compound, system, theory, remark, "log10 of the equilibrium site occupancy (fraction of sites) by the intact molecule at 250 °C, neglecting reactions"
amorphous SiO2 surface with an OH density of 4.1 nm⁻², "tetrakis(dimethylamido)hafnium adsorbed on a full inhibitor layer of butanoic acid (bound by nPrCOOH + OH* → C4H7O2* + H2O; 3.4 per nm²), 1.45 nm² supercell, gas pressure 10 Pa", transition-state theory on HSE06-D3(BJ)//r²SCAN+rVV10, not checked against measurements; one patch of a glass that a learned potential made; the slab has a lower form; with estimated vibrations, -8.0